## BaPdZnAl [R3m], (11-20) slab, 4.4 Å film
HSE06 results
remark: doubtful: it includes the strain energy of another functional's geometry
surface energy γ: 0.81 J m⁻²

## purple plague (AuAl2) [Fm-3m], (311) slab, 5.4 Å film
vdW-DF2 results
remark: doubtful: it includes the strain energy of another functional's geometry
surface energy γ: 0.91 J m⁻²

## FeCo4Al3 [P4/mmm], (110) slab, 4.0 Å film
PET-OMat-S (machine-learned potential) results
surface energy γ: 2.13 J m⁻²

## Ca3Mg4La [P4/mmm], (110) slab, 11.1 Å film
r2SCAN+SOC results
remark: doubtful: it includes the strain energy of another functional's geometry
surface energy γ: 0.67 J m⁻²

## Ni2Se3 [R-3c], (10-11) slab, 7.5 Å film
r2SCAN+rVV10 results
surface energy γ: 0.87 J m⁻²

## NiAu5 [C2/m], (100) slab, 17.5 Å film
HSE06 results
remark: doubtful: it includes the strain energy of another functional's geometry
surface energy γ: 1.00 J m⁻²

## IrF3 [R-3c], (11-20) surface, 9.9 Å film
PET-MAD-S 1.6 (machine-learned potential) results
surface energy γ: 1.51 J m⁻²

## HgZnTe2 [Pna21], (100) surface, 3.8 Å film
PBEsol results
surface energy γ: 0.20 J m⁻²

## Y2Fe3Al [P63/mmc], (10-10) surface, 4.5 Å film
HSE06 results
remark: doubtful: it includes the strain energy of another functional's geometry
surface energy γ: 1.06 J m⁻²

## Ga4P3Sb [I-42m], (100) slab, 8.4 Å film
MACE-MPA-0 (machine-learned potential) results
remark: doubtful: the cells may differ in a second way, such as a distortion that only some of them made, so their differences needn't come from the stated change
surface energy γ: 0.90 J m⁻²

## Sc3Pt4In [R-3m], (10-10) slab, 6.6 Å film
vdW-DF3-opt2 results
remark: doubtful: it includes the strain energy of another functional's geometry
surface energy γ: 1.57 J m⁻²

## Mg2Cd2Se3Te [R3m], (11-20) slab, 8.7 Å film
r2SCAN+D3(BJ)-ATM results
remark: doubtful: it includes the strain energy of another functional's geometry
surface energy γ: 0.46 J m⁻²